First-principles data

Q: What does r²SCAN + transition-state theory with r²SCAN vibrations give for TiSi2 (space group Cmcm) (0.2 at.% excess Ti) (remark: this method missed its lab check on diffusion in compounds; leaves out a mechanism that could be faster; a lower path may exist)?
A: The Arrhenius activation energy of the a-axis net-transport diffusion coefficient (not the tracer one) of Ti at 300 °C is 5.04 eV, the log₁₀(D_a / cm² s⁻¹) for net Ti transport at 100 °C (non-tracer) is -65.2, the log₁₀(D_a / cm² s⁻¹) for net Ti transport at 300 °C (non-tracer) is -41.6, the log₁₀(D_a / cm² s⁻¹) for net Ti transport at 400 °C (non-tracer) is -35.0, the Arrhenius prefactor of the a-axis net-transport (non-tracer) diffusivity of Ti is 500 cm²/s and the activation volume for net-transport (non-tracer) diffusion of Ti along the a axis is 1.99 atomic volumes.

Task: estimate the r²SCAN + transition-state theory with r²SCAN vibrations result for tetragonal Al₃Ti (space group I4/mmm, no. 139) (Ti-rich by 0.2 at.%, D0_22 phase) (remark: this method missed its lab check on diffusion in compounds; uses lower magnetic states in which it wasn't relaxed; a lower path may exist).
Answer: Arrhenius activation energy of the c-axis mass-transport diffusion coefficient of Ti (not the tracer coefficient) at 300 °C 3.67 eV, log₁₀(D_c / cm² s⁻¹) for net Ti transport at 100 °C (non-tracer) -51.9, log₁₀(D_c / cm² s⁻¹) for net Ti transport at 300 °C (non-tracer) -34.6, log₁₀(D_c / cm² s⁻¹) for net Ti transport at 400 °C (non-tracer) -29.8, c-axis diffusion prefactor D_0 for net mass transport of Ti (non-tracer) 0.005 cm²/s and V_a of D_Ti parallel to the c-axis (net-transport diffusivity, not tracer) 1.07 atomic volumes